Calculated properties

| crystal | space group | theory | shear modulus of elasticity [GPa] | E [GPa] |
|---|---|---|---|---|
| ZnNi<sub>2</sub>F<sub>6</sub> | #136 | r2SCAN meta-GGA | 41 | 110 |
| KRu(PO<sub>4</sub>)<sub>2</sub> | #12 | r2SCAN meta-GGA | 25.9 | 64 |
| sodium superoxide | #71 | r2SCAN+rVV10 | 12.9 | 34.9 |
| Eu<sub>2</sub>Au<sub>2</sub>Cd | #71 | r2SCAN meta-GGA | 21 | 56 |
| rubidium tetrafluoroaluminate | #63 | r2SCAN+rVV10 | 14.9 | 39.9 |
| PdPtSe<sub>2</sub> | #53 | r2SCAN+rVV10 | 18 | 51 |
| Sr3CaSi8 | R32 | r2SCAN meta-GGA | 32.8 | 84 |
| PrPt<sub>3</sub>B | #99 | DFT (PBE) | 61 | 162 |
| YPtGa2 | Cmcm | r2SCAN meta-GGA | 59 | 153 |
| Zr<sub>2</sub>NiAs<sub>2</sub> | #194 | DFT (PBE) | 68 | 176 |
| Li2ZnCl4 | Fd-3m | DFT (PBE) | 15.2 | 39 |
| Ca<sub>3</sub>BN<sub>3</sub> | #123 | r2SCAN meta-GGA | 31 | 82 |
| KNaAs2Te2O12 | P-3 | r2SCAN+rVV10 | 41 | 104 |
| WMnCo2 | Fm-3m | r2SCAN meta-GGA | 131 | 330 |
| CuCo2O4 | I41/amd | r2SCAN meta-GGA | 87 | 230 |
| HfTi<sub>5</sub>Sb<sub>2</sub> | #115 | DFT (PBE) | 24 | 68 |